{"formula": "TiAsTe", "sg": "Immm", "xc": "phonons alone in r2SCAN, at 300 K", "electronic mean free path ℓ at room temperature [nm]": 22.1}
{"formula": "Ca₂Pd₃Ga", "sg": "R3̄m", "xc": "phonons alone in PBEsol, at 300 K", "electronic mean free path ℓ at room temperature [nm]": 11.9}
{"formula": "L11 PtAg", "xc": "phonons alone in PBEsol, at 300 K", "electronic mean free path ℓ at room temperature [nm]": 29.1}
{"formula": "PtTl₂", "sg": "Fm3̄m", "xc": "phonons alone in r2SCAN, at 300 K", "electronic mean free path ℓ at room temperature [nm]": 12.3}
{"formula": "rocksalt HfC", "sg": "Fm3̄m", "xc": "phonons alone in PBEsol, at 300 K", "electronic mean free path ℓ at room temperature [nm]": 24.2}
{"formula": "ScNiAl₂", "sg": "Cmcm", "xc": "phonons alone in PBEsol, at 300 K", "electronic mean free path ℓ at room temperature [nm]": 9.2}
{"formula": "Zr₆CoSb₂", "sg": "P6̄2m", "xc": "phonons alone in PBEsol, at 300 K", "electronic mean free path ℓ at room temperature [nm]": 3.8}
{"formula": "ZrNiIr₂", "sg": "P4/mmm", "xc": "phonons alone in PBEsol, at 300 K", "electronic mean free path ℓ at room temperature [nm]": 8.8}
{"formula": "CsPd₂As₂", "sg": "C2/m", "xc": "phonons alone in PBEsol, at 300 K", "electronic mean free path ℓ at room temperature [nm]": 6.4}
{"formula": "B11 TiAg", "xc": "phonons alone in PBEsol, at 300 K", "electronic mean free path ℓ at room temperature [nm]": 18.8}
{"formula": "LaPt", "sg": "Cmcm", "xc": "phonons alone in PBEsol, at 300 K", "electronic mean free path ℓ at room temperature [nm]": 7.5}
{"formula": "TiIn", "sg": "P4/mmm", "xc": "phonons alone in PBEsol, at 300 K", "electronic mean free path ℓ at room temperature [nm]": 7.4}